Simulation summary

Within PBEsol, CoAgAl<sub>6</sub> [P-6m2] is found to have an electronic density of states near the Fermi level (within about 0.2 eV) of 0.498 states/eV per atom.
ordered Hf<sub>0.4</sub>Zr<sub>0.2</sub>Ti<sub>0.4</sub>N [I4/mmm] (under biaxial strain of +0.75% in the (001) plane) was studied in PBE, where its electronic density of states near the Fermi level (within about 0.2 eV) equals 0.407 states/eV per atom.
Th2Ag [I4/mcm] (on the lattice of Th2In) was studied in r2SCAN, where its electronic density of states near the Fermi level (within about 0.2 eV) equals 1.340 states/eV per atom.
LaAg [Pm-3m] was studied in WC, where its electronic density of states near the Fermi level (within about 0.2 eV) equals 1.059 states/eV per atom and its ⟨v<sub>F</sub>⟩ equals 4.700 10⁵ m/s.
Within vdW-DF-cx, NiPdSn<sub>8</sub> [C222] (remark: doubtful: the k-mesh, or the interpolation on it, may be too coarse) is found to have an electronic density of states near the Fermi level (within about 0.2 eV) of 0.360 states/eV per atom.
Ga3AsSb2 [P3m1] (+1% biaxial strain in the (0001) plane) was studied in PBE+D4 (remark: doubtful), where its electronic density of states near the Fermi level (within about 0.2 eV) equals 0.036 states/eV per atom.
CoAgCu<sub>2</sub> [Pmm2] (ε = +1.6% along [001], all other strain components zero) was studied in LDA, where its electronic density of states near the Fermi level (within about 0.2 eV) equals 0.897 states/eV per atom, its ⟨v<sub>F</sub>⟩ equals 2.902 10⁵ m/s, its spin polarization around the Fermi energy equals -60.60 % and its highest spin magnetic moment among all atomic sites equals 1.460 μB.
Within PBE, Cu [Fm-3m] is found to have an electronic density of states near the Fermi level (within about 0.2 eV) of 0.306 states/eV per atom and a ⟨v<sub>F</sub>⟩ of 10.86 10⁵ m/s.
L21 Ni<sub>2</sub>ZnGe was studied in PBEsol, where its electronic density of states near the Fermi level (within about 0.2 eV) equals 0.480 states/eV per atom, its ⟨v<sub>F</sub>⟩ equals 6.334 10⁵ m/s, its isotropic shear modulus μ (Hill approximation) equals 40.10 GPa, its E<sub>VRH</sub> equals 111.8 GPa, its C11 equals 192.4 GPa and its C12 equals 167.9 GPa.
cubic LaTiO<sub>3</sub> was studied in r2SCAN, where its electronic density of states near the Fermi level (within about 0.2 eV) equals 0.409 states/eV per atom.
PdCu4Al4Sn [Cm] (+1% biaxial strain in the (001) plane) was studied in PBE (remark: doubtful: the k-mesh, or the interpolation on it, may be too coarse), where its electronic density of states near the Fermi level (within about 0.2 eV) equals 0.239 states/eV per atom.
tetragonal ErNbO4 [I-4m2, #119] ((001) plane strained biaxially by +4.5%) was studied in PBEsol (remark: doubtful), where its electronic density of states near the Fermi level (within about 0.2 eV) equals 1.054 states/eV per atom.
AuGaS<sub>2</sub> [P3m1] was studied in r2SCAN, where its electronic density of states near the Fermi level (within about 0.2 eV) equals 0.130 states/eV per atom.
Within r2SCAN, ScFeBC [P4mm] is found to have an electronic density of states near the Fermi level (within about 0.2 eV) of 0.439 states/eV per atom, a spin polarization around the Fermi energy of -40.39 % and a highest spin magnetic moment among all atomic sites of 1.855 μB.
Within AM05, Ti<sub>2</sub>NbTa<sub>2</sub>C<sub>5</sub> [R3m] (at a pressure of 4.5 GPa) is found to have an electronic density of states near the Fermi level (within about 0.2 eV) of 0.303 states/eV per atom.
Within optB88-vdW, WC-type NbN [P-6m2] is found to have an electronic density of states near the Fermi level (within about 0.2 eV) of 0.120 states/eV per atom.